[r2SCAN+SOC] CdHgSeTe (Pmc2_1), (110)-oriented surface, 7.7 Å film (remark: doubtful: it includes the strain energy of another functional's geometry): surface energy = 0.19 J/m^2
[DFT-r2SCAN] Cs4Rb2SbBi (P-6m2), Sr-for-Cs substitution (SrCs) (next to 1 Bi, 4 Cs, 3 Rb and 3 Sb), 1 in 16: substitution energy E_sub = 0.28 eV
[DFT-HSE06] Cu5Sb (C2/m): DOS near E_F (about ±0.4 eV) = 0.199 states/eV per atom
[DFT-HSE06] wurtzite-derived beryllium silicon nitride, Ga-for-Si substitution (GaSi), 1 in 16: calculated width of the largest electronic gap close to E_F = 6.317 eV, calculated HOMO-LUMO energy gap ΔE_HL = 0.000 eV
[optB88-vdW] Sn3O4 (P21/c), Tl substituting for Sn (3-fold site), 1 in 12 (remark: doubtful: it includes the strain energy of another functional's geometry): substitution energy E_sub = 2.20 eV
[DFT-r2SCAN] Pd3Ni4 (R3m), (11-20)-oriented surface, 5.2 Å film: WF = 4.53 eV
[DFT-HSE06] MgScMoO4 (Imma), Ta-for-Mo substitution (TaMo), 25% Ta: DOS near E_F (about ±0.4 eV) = 0.118 states/eV per atom
[HISS] Ba2Ga7Sn (P-4m2) (remark: doubtful): DOS near E_F (about ±0.4 eV) = 0.241 states/eV per atom
[DFT-r2SCAN] Ti2ZnN (P63/mmc), Sb substituting for Zn, 1 in 8: unit cell dimension a = 3.009 angstrom, length of lattice vector c = 13.38 angstrom, average distance from the dopant site to its 12 nearest neighbors = 2.925 angstrom, volumetric strain based on volume per atom = 0.847 %
[HSEsol] SrCaPd4In2 (P-6m2): DOS near E_F (about ±0.4 eV) = 0.396 states/eV per atom
[DFT (LDA)] VNiGe (P2_1/m) (remark: doubtful: it includes the strain energy of another functional's geometry): formation energy = -0.31 eV/atom
[DFT-HSE06] ScAl5N6 (P31m), (10-10)-oriented surface, 9.6 Å film: VBM depth below vacuum = 6.68 eV
[DFT-PBEsol] Ni3GeSi2, (001) film, about 8 Å thick ({101} on the underlying tetragonal axes), with Pd for the outermost Ni: WF = 4.55 eV
[r2SCAN+D4] AgAl (Fd-3m): DOS near E_F (about ±0.2 eV) = 0.275 states/eV per atom
[HSE06+D3(BJ)] ordered InSe0.5S0.5 (Imm2), sheet, 2 layers: calculated minimum direct band gap = 2.072 eV, harmonic mean of the directional hole effective masses = 4.049 mₑ
[DFT-r2SCAN] BaZn2Al5 (Immm): DOS near E_F (about ±0.2 eV) = 0.251 states/eV per atom